We ran r2SCAN+rVV10 on C8H18Cl2N2O2Zn (space group P-1) and found that its hole mass (at 15° from [01−1]) is 5.8 m_e, its hole mass (at 20° from [111]) is 27 m_e and its hole mass (at 14° from [1−10]) is 34 m_e.
We ran DFT-r2SCAN on Am(HF)(BF4)2F (space group P21/m) and found that its hole mass (along b) is 7.9 m_e.
When NaLiY2Cl8 (space group Cmmm) is calculated with r2SCAN+rVV10, the hole mass (along a) is 1.9 m_e, the hole mass (along b) is 2.5 m_e and the hole mass (along c) is 2.6 m_e.
We ran r2SCAN+U on Cs2CuFe3F12 (space group P-1) and found that its hole mass (at 3° from [110]) is 9.7 m_e.